Calculated properties

the gas-phase dissociation InMe(NH3)⁺ → In(NH3)⁺ + CH3 | ωB97M-V//ωB97X-D3(BJ) (remark: not checked against measurements) | E_diss at 0 K 0.63 eV
gas-phase dissociation Mo(NtBu)(NH2)2⁺ → Mo(NH2)2⁺ + NtBu | ωB97M-V//ωB97X-D3(BJ) (remark: not checked against measurements) | E_diss at 0 K 5.13 eV
gas-phase fragmentation of the AlF3⁻ anion to AlF2⁻ and atomic fluorine | ωB97M-V//ωB97X-D3(BJ) (remark: not checked against measurements) | E_diss at 0 K 5.40 eV
breakup of the free negative ion BiOF⁻ into BiO and F⁻ fragments | ωB97M-V//ωB97X-D3(BJ) (remark: not checked against measurements) | E_diss at 0 K 2.41 eV
the gas-phase dissociation GeCl2I2⁻ → GeClI2 + Cl⁻ | ωB97M-V//ωB97X-D3(BJ) (remark: not checked against measurements) | E_diss at 0 K 2.46 eV
gas-phase elimination of atomic chlorine from MoCl2(OH)⁺ yielding MoCl(OH)⁺ | ωB97M-V//ωB97X-D3(BJ) (remark: not checked against measurements) | E_diss at 0 K 3.54 eV
gas-phase dissociation CH2NMe2⁺ → CH3N(CH)CH3 + H⁺, parent molecule: dimethylaminomethyl radical | ωB97M-V//ωB97X-D3(BJ) (remark: not checked against measurements) | E_diss at 0 K 10.91 eV
the gas-phase dissociation WHCl5⁺ (rearranged) → WCl5 + H⁺ | ωB97M-V//ωB97X-D3(BJ) (remark: not checked against measurements) | E_diss at 0 K 7.36 eV